First-principles data

B5C2N5 (P3m1) / DFT-r2SCAN / D_calc 3.50 g/cm^3 / decomposition energy (negative if stable) 141 meV per atom / cohesive energy (E_coh) 6.85 eV atom⁻¹
Mn3InF9 (Cm) / r²SCAN+U / D_calc 3.39 g/cm^3
Ti3WN6 (titanium tungsten nitride) (Ia-3, No. 206) / DFT-r2SCAN / magnetic moment 0.0 μ_B/atom
MnAlSi2 (Cmcm) / DFT-r2SCAN / B0 163 GPa
hexagonal-diamond Ge (P63/mmc) / DFT-r2SCAN / D_calc 5.28 g/cm^3 / decomposition energy (negative if stable) 16 meV per atom / cohesive energy (E_coh) 3.86 eV atom⁻¹; vs expt.: Ge (Fd-3m): cohesive energy 377 kJ/mol; Ge (cubic, Fd-3m): density 5.323 g/cm³ (298 K)
ZrAg4As3 (zirconium silver arsenide) (I4/mmm, No. 139) / r²SCAN+rVV10 / cell volume per atom 20 Å3/atom
ScNi2Al intermetallic (Pnma, No. 62) / DFT-r2SCAN / D_calc 5.43 g/cm^3 / decomposition energy (negative if stable) 118 meV per atom / cohesive energy (E_coh) 4.72 eV atom⁻¹ / density of states at the Fermi energy 0.71 per eV per atom
Sr3ScInSb4 (strontium scandium indium antimonide) (P212121, No. 19) / DFT-r2SCAN / cell volume per atom 35 Å3/atom
TcMn2B (technetium manganese boride) (I-4, No. 82), u: 5.0, double counting: fixed, bands: pbesol, kelvin: 600 / PBEsol+DMFT at 600 K with U = 5 eV and a fixed double counting / magnetic-ion contribution to the states at the poorer edge of the DMFT gap (0 if there is no gap or a wide band sets it) 0.00 %
V2CrAl intermetallic (F-43m, No. 216) / DFT-r2SCAN / cell volume per atom 14 Å3/atom
Ni3Fe5AlCr3O15N (Cm, No. 8) / DFT-r2SCAN / cell volume per atom 10 Å3/atom
Ti6Co2AuC6 (titanium cobalt gold carbide) (Cmme, No. 67), metal: Al, role: anode / DFT-r2SCAN / mean discharge potential against aluminum with a lower cut-off of 0.05 V 0.20 V / aluminum storage capacity with a lower cutoff voltage of 0.05 V 835 mAh/g / volumetric change when discharged against aluminum to a 0.05 V cut-off 65 %
AlWO4 (C2/m) / DFT-r2SCAN / shear modulus of elasticity 153.8 GPa / modulus of elasticity 387 GPa
Ni2HfO4 (nickel hafnium oxide) (P4/nmm, No. 129) / r²SCAN+U / D_calc 8.67 g/cm^3 / decomposition energy (negative if stable) 250 meV per atom
TiCu3Si3 (titanium copper silicide) (Pmn21, No. 31) / DFT-r2SCAN / formation energy from the elements -0.1 eV atom⁻¹
Y3ScP4 (yttrium scandium phosphide) (Pm-3m, No. 221) / the RPA on formation and cohesion (on r²SCAN's orbitals) / formation energy E_f at the RPA level -1.75 eV atom⁻¹ / RPA cohesive energy 5.51 eV atom⁻¹
In2RuO5 (C2/m) / DFT-r2SCAN / maximum on-site magnetic moment 1.05 μB / μ_0M_s 0.00 T / abs(P(EF)) 17 %
tellurium trioxide (TeO3) (Fddd, No. 70) / DFT-r2SCAN / formation energy from the elements -0.9 eV atom⁻¹; vs expt.: TeO3 (R-3c): formation enthalpy -348 kJ/mol, or -0.902 eV/atom (298 K)
Fe2ZrO4 (iron zirconium oxide) (I-4, No. 82) / DFT-r2SCAN / cell volume per atom 11 Å3/atom
Sr2CoPdO4 (strontium cobalt palladium oxide) (Pmn21, No. 31) / r²SCAN+U / magnetic moment 0.0 μ_B/atom
BaTi4Cu2 (P42/mnm) / DFT-r2SCAN / maximum on-site magnetic moment 0.67 μB / μ_0M_s 0.00 T / abs(P(EF)) 0.00 % / energy of the lowest non-ferromagnetic order relative to the ferromagnetic state -26 meV per magnetic atom
FeZrO4 (iron zirconium oxide) (P2/c, No. 13) / r²SCAN+U / cell volume per atom 10 Å3/atom
K3BaNb2Mo2O12 (Fdd2, No. 43) / DFT-r2SCAN / D_calc 5.38 g/cm^3 / decomposition energy (negative if stable) 10 meV per atom / cohesive energy (E_coh) 5.75 eV atom⁻¹ / density of states at the Fermi energy 0.06 per eV per atom
KSr2LaFe2Os2O12 (P4/mmm) / r²SCAN+U / shear modulus of elasticity 98 GPa / modulus of elasticity 249 GPa